Simulation summary

## cesium copper beryllium fluoride Cs<sub>2</sub>CuBeF<sub>6</sub> [R-3m, #166]
r²SCAN results
formation energy: -2.7 eV/atom